DFT results

| Crystal | Symmetry | System | Method | Remark | Result |
|---|---|---|---|---|---|
| Cu | No. 225 | free-standing (110) slab, 3.03 nm thick,, 24 ML thick | RPBE on rescaled r2SCAN geometries | this method missed its lab check on elements' work functions | work function 4.19 eV |
| amorphous InGaZnO4 (cooled at 270 K/ps) | - | O atom (bonded to 2 In and 1 Ga; 2.74 Å from the defect) at an O vacancy (charge 0; the missing O was bonded to 2 In and 1 Ga; nearest metals Ga at 1.6 Å, In at 1.7 Å, In at 2.5 Å, In at 3.5 Å and In at 3.5 Å) | LAK on r2SCAN geometries | such values missed their lab check; a learned potential made the glass | ¹⁷O QCC (C_Q) 3.17 MHz |
| gaseous IrClBr3 | - | name: tribromochloroiridium | binary-encounter-Bethe (BEB) theory on Hartree-Fock orbitals with an ωB97M-V threshold | not checked against measurements; its ionization threshold is unsure; Hartree-Fock's electronic state may differ from DFT's; a ground state's spin is unsure | electron-impact ionisation rate coefficient for Maxwellian electrons at kT = 2 eV 4.5e-16 m³/s; electron-impact ionisation rate coefficient for Maxwellian electrons at kT = 3 eV 3.9e-15 m³/s; electron-impact ionisation rate coefficient for Maxwellian electrons at kT = 5 eV 2.6e-14 m³/s; electron-impact ionisation rate coefficient for Maxwellian electrons at kT = 10 eV 1.4e-13 m³/s |
| Si(111), with one H on each top Si atom | - | etch step (*Si)GeH3 + H2O(g) → *SiH + GeH3(OH)(g) (H2O breaking the last Ge-Si back bond), 1.15 nm² cell | transition-state theory on HSE06-D3(BJ)//r2SCAN+rVV10 with a CCSD(T) cluster correction | r2SCAN+rVV10 missed its lab check on barriers | decadic logarithm of the barrier-crossing frequency per vacant site in s⁻¹ from the gas at 1 Torr and 25 °C -31.2; decadic logarithm of the barrier-crossing frequency per vacant site in s⁻¹ from the gas at 1 Torr and 250 °C -16.9; decadic logarithm of the barrier-crossing frequency per vacant site in s⁻¹ from the gas at 1 Torr and 600 °C -9.2; base-10 logarithm of the first-order rate constant in s⁻¹ for reaction of the adsorbed reactant at 25 °C -24.9 |
| the aqueous conversion of [In(C4H4O6)(H2O)4]⁺ (octahedral, singlet, ligand bound by 1 alcohol O and 1 carboxyl O, protonated at alcohol O and carboxyl O) to [In(C4H4O6)(H2O)3]⁺ (octahedral, singlet, ligand bound by 1 alcohol OH and 2 carboxyl O, protonated at alcohol O and coordinated alcohol O) | - | balanced by liquid water; ligand, in any protonation state: L-tartrate | ωB97M-V/SMD//B3LYP-D4 with no outer waters | not checked against measurements | standard-state Gibbs free energy change (25 °C) -5.8 kJ mol⁻¹ |
| SiHCH3 adsorbate on Ni(111) | - | - | RPBE//rev-vdW-DF2 | the same calculation in rev-vdW-DF2 missed its lab check | ΔE_form with CH4, SiH4 and H2 gases as the energy reference -0.63 eV |
| COS adsorbate on a hydroxylated TiO2(001) anatase surface with a terminal OH coverage of 4.7 per nm² | - | undissociated, 0.78 molecules/nm² | HSE06-D3//r2SCAN+rVV10 | not checked against measurements; the real surface's reconstruction is left out | Ead (negative values indicate attraction to the surface) -0.49 eV |
| the gas-phase abstraction SiF4 + H → SiF3 + HF | - | - | r2SCAN-D4//ωB97X-D3(BJ) | the same calculation in ωB97M-V missed its lab check on activation energies | 298 K activation enthalpy for the doublet channel measured from the separated-reactant asymptote 155.1 kJ mol⁻¹ |
| amorphous Ga2O3 | - | O atom (neighbours Ga at 1.88 Å (which has 5 O), Ga at 1.89 Å (3 O), Ga at 1.95 Å (6 O); 3.36 Å from the defect) at an O vacancy (charge +1; the missing O was bonded to 2 Ga; nearest metals Ga at 1.9 Å, Ga at 2.9 Å, Ga at 3.1 Å, Ga at 3.4 Å and Ga at 3.5 Å) | r2SCAN | a learned potential made the glass; this form is never the stable one in HSE06 | Ns↑ − Ns↓ in the atom's PAW sphere 0.005 electrons; p spin population ρp inside the atom's PAW sphere 0.068 electrons |
| an O vacancy near the interface of amorphous HfO2 on amorphous InGaZnO4 | - | 6.5 Å into the amorphous InGaZnO4 from interface 2, at a site bonded to 1 Ga + 1 In + 1 Zn | HSE06 | one site in one model; a metastable level; this method missed its lab check; includes rebonding | charge transition level above the a-InGaZnO4 VBM for +1 → 0, at the fixed geometry of the initial charge state 2.80 eV; E_relax after vertical transition (+1 → 0) 1.18 eV; charge transition level above the a-InGaZnO4 VBM for 0 → +1, at the fixed geometry of the initial charge state 0.43 eV; E_relax after vertical transition (0 → +1) 1.19 eV; configuration-coordinate difference ΔQ between the +1 and 0 charge states 7.4 amu^½ Å |
| electron-attachment-induced SiH3O loss from gas-phase AlH2(OSiH3) giving AlH2⁻ | - | - | ωB97M-V//ωB97X-D3(BJ) | not checked against measurements | minimum energy thermochemically required for the reaction at 0 K 4.74 eV |
| α-cristobalite SiO2(101) with 4.9 F per nm² | - | etch step (*O)SiF3 + CF2(g) → SiF3-CF2-*O (CF2 inserting into the Si-O back bond; once the site has reacted with 2 HF), 1.63 nm² cell | HSE06-D3(BJ)//r2SCAN+rVV10 | not checked against measurements | initial-state adsorption energy Ead (negative for binding) -0.44 eV; energy of the product state with respect to the non-interacting reactants -0.96 eV |
| reaction Co(tmeda)Cl* → CoCl* + tmeda* on Co/Si-terminated CoSi(100) | - | tmeda: tetramethylethylenediamine | optB88-vdW//rev-vdW-DF2 | this method puts whole depositions too far uphill | ΔE_rxn (species adsorbed separately) 0.06 eV |
| Al adatom on freestanding monolayer 1T-ZrS2 | - | - | r2SCAN+rVV10+SOC | a shallow level, mostly set by the cell's size; depends on the cell's size; such values missed their lab check | E(0/+) - E_VBM 1.28 eV; E_CBM - E(0/+) 0.21 eV; (+1/0) transition level referenced to vacuum -5.48 eV |
| beta-Si3N4 | - | arsenic at the nitrogen position, N site, CN = 3 (Si), d_avg = 1.73 Å, M = 0 μB (q = +2), 1 μB (q = +1) | r2SCAN | one charge is never the lowest (negative U) | configuration-coordinate difference ΔQ between the q = +2 and q = +1 equilibrium geometries 4.14 amu^½ Å; maximum ionic displacement between the +2 and +1 charge states 0.43 angstrom |
| gaseous PtMe2(cod) | - | name: (1,5-cyclooctadiene)dimethylplatinum | r2SCAN-D4//ωB97X-D3(BJ) | not checked against measurements; more diffuse functions might bind the anion more; the ion is at best metastable | vertical photodetachment energy of the anion 0.18 eV |